Calculated properties

Crystal & System & Method & Remark & Result \\
\hline
model SiOCH: methylated a-SiO$_2$, 2.8 Si-CH$_3$ nm⁻², 1.4 OH nm⁻² & reaction [C2H2O2]H* + RuO4 → [C2H2O2]ORuO2(OH)* at a full inhibitor layer of acetic acid (bound by AcOH + OH* → C2H3O2* + H2O; 0.7 per nm²), 1.45 nm² periodic slab, gas held at 10 Pa & transition-state theory on ωB97M-V//r²SCAN+rVV10 & not checked against measurements; its electronic state is in doubt; one patch of a glass that a learned potential made; the slab may have a lower form; with estimated vibrations & log10 of the first-order rate constant for reaction of the adsorbed species, in s⁻¹, at 250 °C -1.5 \\
gas-phase reaction ZrCl2(NMe2)2 → ZrCl(NMe2)2 + Cl & - & a collision-limit estimate on ωB97M-V//PBE0-D3(BJ) & not checked against measurements & log₁₀ of the upper-bound high-pressure-limit rate coefficient in s⁻¹ at 200 °C -39.6; log₁₀ of the upper-bound high-pressure-limit rate coefficient in s⁻¹ at 300 °C -29.8; log₁₀ of the upper-bound high-pressure-limit rate coefficient in s⁻¹ at 400 °C -22.9 \\
acid hydrolysis of the Si–O bond in the SiO$_2$ cluster model SiF$_3$-OSi(OH)$_2$F by aqueous H$_3$O⁺ & 3 extra explicit H2O, [etchant] = 1 M, associative pathway & ωB97M-V/C-PCM//B3LYP-D4 & this method missed its lab check; in ωB97M-V/SMD it lies below a neighboring minimum, so is no barrier from that side; probably too high, as the hydronium must stay beside the bond & Gibbs free energy change at 25 °C from the isolated reactants to the third transition state (transfer of hydrogen) 89.2 kJ mol⁻¹ \\
reaction SiOCH(CH2N(CH3)2)(CH3)* → dmap* + Si* on Ni/Si-terminated NiSi(111) & dmap: 1-dimethylamino-2-propoxide & r²SCAN+rVV10//rev-vdW-DF2 & not checked against measurements & reaction energy with each species adsorbed separately -0.16 eV \\